Calculated properties

| Compound | Symmetry | System | Theory | Remark | a_iso(¹¹⁹Sn) [MHz] | ¹¹⁹Sn dipolar hyperfine coupling T (A∥ = a_iso + 2T) [MHz] |
|---|---|---|---|---|---|---|
| rutile SnO2 | P42/mnm | Nb on Sn's site next to Zn on Sn's site, charge +1, spin 1, about C1 symmetry, nucleus: Sn with 6 O at 2.02 to 2.20 Å, 4.93 Å from the atom with the most spin | r²SCAN on HSE06 geometries | the isotropic part lacks core polarization | 77.5 | 2.87 |